With RPBE, we obtain for an O vacancy near the interface of HfO2/SiO2 on Si0.75Ge0.25(001) strained to Si (1.2 Å into the amorphous SiO2 from interface 1, the upper (001) face of Si0.75Ge0.25 against SiO2, total charge 0, reaction: Si-Si + HF → Si-F + H-Si) (remark: one path at one site in one model; may include a change elsewhere in the stack; not checked against measurements) an EIS relative to neutral site + HF(g) of 0.08 eV, a ΔETS vs. neutral site + HF(g) of 1.27 eV and a ΔEFS vs. neutral site + HF(g) of -1.27 eV. With RPBE, we obtain for a regular Hf-O bond near the interface of HfO2 on Si(001) (1.7 Å into the amorphous HfO2 from interface 1, the upper (001) face of Si against HfO2, total charge 0, reaction: among the atoms of Hf-O + HF, a step that breaks Si-O, O-Hf, O-H and Hf-F and forms Si-F, O-H and O-Hf) (remark: one path at one site in one model; an end point may not be fully relaxed; not checked against measurements) an EIS relative to neutral site + HF(g) of -0.09 eV and a ΔEFS vs. neutral site + HF(g) of 1.32 eV.